Calculated properties

Q: What does DFT-HSE06 give for a Ge dangling bond (backed by three Ge) near the interface of nitrided GeO2 on Ge(001) (0.9 Å into the Ge from interface 2) (remark: one site in one model; one charge is only metastable; this method failed its lab check on Si and SiC)?
A: The E(+1/0) − EV, with EV of Ge is -0.34 eV, the CTL (+1/0) depth below the Ge CBM is 1.00 eV, the (+1/0) charge transition level above the VBM of amorphous GeO₂ is 3.01 eV and the (+1/0) charge transition level below the CBM of amorphous GeO₂ is 2.17 eV.

Q: What does DFT-HSE06 give for a Ge dangling bond back-bonded to three Ge atoms near the Al₂O₃/Ge(001) interface (interface 1 (Al₂O₃ on the upper Ge(001) face), 0.3 Å into the Ge) (remark: one site in one model; one charge is only metastable; includes a wider rearrangement of the stack; this method failed its lab check on Si and SiC)?
A: The E(+1/-1) − EV, with EV of Ge is 0.88 eV.